Computed values

Calculations on Sr3CdO in P4/mmm, no. 123 with r2SCAN yield a shear modulus of 22 GPa and a Young's modulus of 55 GPa.
Calculations on Bi2AlS4Br in C2/m, no. 12 with r2SCAN+D4 yield a shear modulus of 23 GPa and a Young's modulus of 56 GPa.
With r2SCAN, we obtain for PdAlO2 in R-3m a shear modulus of 103 GPa and a Young's modulus of 265 GPa.
Calculations on Ti2N (dititanium nitride) in P4/nmm, no. 129 with r2SCAN yield a shear modulus of 118 GPa and a Young's modulus of 296 GPa.